First-principles data

- Sr3AsSb (Pmmn, No. 59): DFT-PBEsol ΔHf -1.09 eV/atom
- ScAsO4 (Pbcn, No. 60): DFT-PBEsol ΔHf -2.26 eV/atom